First-principles data

Pb2HgS3 in C2/m was studied in r²SCAN+rVV10, where its NN Hg–S separation equals 2.46 Å and its NN Pb–S separation equals 2.76 Å.
Within DFT-r2SCAN, the neodymium magnesium carbide Nd6Mg23C in Fm-3m is found to have a NN Nd–C separation of 2.63 Å and a NN Mg–Mg separation of 2.94 Å.
Al2 H12 N3 O12 P3 in C2/c was studied in DFT-r2SCAN, where its NN N–H separation equals 1.02 Å, its NN P–O separation equals 1.52 Å and its NN Al–O separation equals 1.78 Å.
Within DFT-r2SCAN, Ca2Ni2Ga in C2/c is found to have a NN Ni–Ga separation of 2.42 Å and a NN Ca–Ni separation of 2.92 Å.
Within DFT-r2SCAN, lanthanum oxycarbonate (La2O2(CO3)) in Cmcm is found to have a NN C–O separation of 1.28 Å and a NN La–O separation of 2.43 Å.
the lead tin bromide PbSnBr4 in C2/m was studied in r²SCAN+rVV10, where its NN Sn–Br separation equals 2.99 Å and its NN Pb–Br separation equals 3.03 Å.
Within DFT-r2SCAN, Mg6In2Ga intermetallic in C2/m is found to have a NN Mg–Ga separation of 2.99 Å and a NN Mg–In separation of 3.04 Å.
Within r²SCAN+rVV10, La6Bi2ON in Fm-3m is found to have a NN La–N separation of 2.52 Å, a NN La–O separation of 2.55 Å and a NN La–Bi separation of 3.58 Å.
Within r²SCAN+rVV10, Rb2LiSb in Cmcm is found to have a NN Li–Sb separation of 2.68 Å and a NN Rb–Rb separation of 3.67 Å.
Within DFT-r2SCAN, Y6Ir5Ga7 in P63/mcm is found to have a NN Ir–Ga separation of 2.65 Å and a NN Y–Ir separation of 2.98 Å.
Within DFT-r2SCAN, KRuIrO6 in P312 is found to have a NN Ir–O separation of 1.92 Å, a NN Ru–O separation of 1.93 Å and a NN K–O separation of 2.74 Å.
Ca4Ag2ZnIn intermetallic in R-3m was studied in DFT-r2SCAN, where its NN Ca–Zn separation equals 3.16 Å, its NN Ca–Ag separation equals 3.18 Å and its NN Ca–In separation equals 3.24 Å.
the silver aluminum chloride Ag2AlCl6 in C2/c was studied in r²SCAN+rVV10, where its NN Al–Cl separation equals 2.14 Å and its NN Ag–Cl separation equals 2.53 Å.
Rh4AgZnGa2 in P4/mmm was studied in DFT-r2SCAN, where its NN Rh–Ga separation equals 2.58 Å, its NN Rh–Zn separation equals 2.58 Å and its NN Rh–Ag separation equals 2.67 Å.
Within r²SCAN+U+rVV10, the cesium lithium copper bromide Cs3LiCu2Br8 in C2/m is found to have a NN Cu–Br separation of 2.31 Å, a NN Li–Br separation of 2.70 Å and a NN Cs–Br separation of 3.49 Å.
YMgAgAu intermetallic in F-43m was studied in DFT-r2SCAN, where its NN Mg–Ag separation equals 3.00 Å, its NN Y–Ag separation equals 3.00 Å and its NN Y–Au separation equals 3.00 Å.
Ac2PtZn3 intermetallic in Pmm2 was studied in DFT-r2SCAN, where its NN Zn–Zn separation equals 2.58 Å, its NN Pt–Zn separation equals 2.64 Å, its NN Ac–Pt separation equals 3.26 Å and its NN Ac–Zn separation equals 3.28 Å.
Within r²SCAN+rVV10, C13H8Cl4N2 in P-1 is found to have a NN H–N separation of 1.03 Å, a NN C–H separation of 1.08 Å, a NN C–N separation of 1.29 Å, a NN C–C separation of 1.38 Å and a NN C–Cl separation of 1.73 Å.
Within DFT-r2SCAN, Y3MnCo8 intermetallic in R3m is found to have a NN Co–Co separation of 2.40 Å, a NN Y–Co separation of 2.80 Å and a NN Mn–Co separation of 2.86 Å.
Ti2Co6C in Fm-3m was studied in DFT-r2SCAN, where its NN Co–C separation equals 1.86 Å and its NN Ti–Co separation equals 2.56 Å.
Within DFT-r2SCAN, DyPt2Si2 in I4/mmm is found to have a NN Si–Si separation of 2.32 Å, a NN Pt–Si separation of 2.45 Å and a NN Dy–Si separation of 3.16 Å.
the scandium zirconium niobium nitride Sc2ZrNbN4 in P2/m was studied in DFT-r2SCAN, where its NN Sc–N separation equals 2.23 Å, its NN Nb–N separation equals 2.24 Å and its NN Zr–N separation equals 2.25 Å.
Ti5InGa3 intermetallic in P63/mcm was studied in DFT-r2SCAN, where its NN Ti–Ga separation equals 2.55 Å, its NN In–In separation equals 2.75 Å and its NN Ti–Ti separation equals 2.75 Å.
the yttrium copper oxide Y6Cu11O24 in P-1 was studied in DFT-r2SCAN, where its NN Cu–O separation equals 1.80 Å and its NN Y–O separation equals 2.21 Å.